Calculated properties

| formula | symmetry | case | functional | remark | isotropic hyperfine constant a(²⁹Si) [MHz] | b(²⁹Si) (A∥ = a + 2b) [MHz] |
|---|---|---|---|---|---|---|
| diamond cubic Si | Fd-3m | Cr on Si's site, charge 0, spin 1, about Td symmetry, nucleus: Si with 4 Si at 2.35 to 2.36 Å, 3.87 Å from the atom with the most spin, mean of 12 alike | PBEsol on HSE06 geometries | may be spin-contaminated; the isotropic part lacks core polarization | -9.56 | -0.10 |